DFT results

formula, space group, method, volume [Å3/atom]
KBi3O6, R3, r²SCAN, 16.8